First-principles data

CsAlH<sub>2</sub> (space group Cmcm) was studied in TASK, where its hole mass (harmonic mean over directions) equals 0.336 m_e.

Within MACE-MPA-0 (machine-learned potential), AgPt<sub>2</sub>Si (space group C2/m) is found to have an energy of formation of -0.29 eV per atom.

KAuC<sub>2</sub> (space group P4<sub>2</sub>/mmc) (under biaxial strain of +2.4% in the (001) plane) was studied in GGA-PBEsol, where its volume equals 25.1 Å³ per atom.

Within Stillinger-Weber (force field), Hg2STe (space group P3m1) is found to have a lowest optical phonon at the zone centre (negative if imaginary) of 20.43 cm⁻¹.

Ga<sub>2</sub>Al<sub>2</sub>PBi<sub>3</sub> (space group Amm2) was studied in PET-OMat-S (machine-learned potential), where its shear modulus (Hill average) equals 22.08 GPa, its Young's modulus (Hill average) equals 56.47 GPa, its Poisson's ratio (Hill average) equals 0.279, its longitudinal speed of sound in a polycrystal equals 3.502 km/s, its transverse speed of sound in a polycrystal equals 1.939 km/s and its elastic Debye temperature equals 206.8 K.

Within HSE03+SOC, GeSbSe3 (space group R3m) (on the lattice of GeSbTe3) is found to have a density of states within about 0.2 eV of the Fermi level of 0.886 states/eV per atom.

Within GGA-PBEsol, Cs<sub>2</sub>Bi<sub>2</sub>O<sub>5</sub> (space group P1) (uniaxial [100] strain of -2.25%) is found to have a mean transverse strain of 1.297 %.

TaV<sub>3</sub>N<sub>4</sub> (space group Cmm2) was studied in SevenNet-l3i5 (machine-learned potential), where its shear modulus (Hill average) equals 137.2 GPa, its Young's modulus (Hill average) equals 357.0 GPa, its Poisson's ratio (Hill average) equals 0.301, its longitudinal speed of sound in a polycrystal equals 7.429 km/s, its transverse speed of sound in a polycrystal equals 3.967 km/s and its elastic Debye temperature equals 627.9 K.